r2SCAN run on SrPd2Tl2 in I4/mmm finished: formation energy per atom = -0.4 eV atom⁻¹
HSE06 run on Rb2HfO3 in C2/m, no. 12 finished: calculated minimum direct band gap = 4.92 eV
r2SCAN run on RbKAgF6 in Cm, no. 8 finished: F2 release energy = 1.40 eV per molecule, first-step weight loss due to F2 release = 2.7 %
vdW-DF-cx run on Bi2Ge2PoTe4 in P3m1, no. 156 finished: calculated minimum direct band gap = 0.41 eV
r2SCAN run on BaFeCu2As2 in Cmcm, no. 63 finished: total magnetic moment per atom = 0.0 μB per atom
r2SCAN run on Rb3TlY2O6 in C2/m, no. 12 finished: volume = 17 A^3/atom
PBE run on Li3Sc2Al2B2 in P-6m2, no. 187 finished: volume = 17 A^3/atom
r2SCAN run on LuIrGa2 in Cmcm, no. 63 finished: modulus of elasticity in shear = 41 GPa, modulus of elasticity = 110 GPa
r²SCAN+rVV10 run on Sr2CaBr6 in Pnma, no. 62 finished: formation energy per atom = -2.4 eV atom⁻¹
r²SCAN+rVV10 run on Cs2InAsCl6 in Fm-3m, no. 225, gap: own, wavelength: 589, thickness: 500 finished: birefringence Δn at 589 nm = 0.000
r²SCAN+U run on KCr2F6 in P4mm, no. 99 finished: maximum on-site magnetic moment = 2.96 μ_B, spontaneous magnetization = 0.64 T, absolute value of the spin polarization at EF = 100 %, magnetic energy difference ΔE = E_other − EFM (lowest-energy other order) = 8.8 meV per magnetic atom
r²SCAN+rVV10 run on ZrSbSe2 in P-3m1 (remark: the crystal is unstable) finished: decomposition energy for Se(s) loss = 1.23 eV per Se atom